Computed values

With DFT-r2SCAN, we obtain for monoclinic IrSbAs (#14) a volume per atom of 19.9 Å^3/atom.
With DFT-HSE06, we obtain for tetragonal Rb2LiAlF6 (#139) a theoretical minimum direct band gap of 9.36 eV.
Calculations on TlSe-type InGaSe2 (I4/mcm) with vdW-DF-cx yield a crystallographic density D_x of 5.74 g/cm³, a formation energy with respect to competing phases of 27 meV atom⁻¹ and a D(E_F) of 0.06 per eV per atom.
With DFT-r2SCAN, we obtain for monoclinic KSr3BiO6 (#5) a volume per atom of 17.9 Å^3/atom.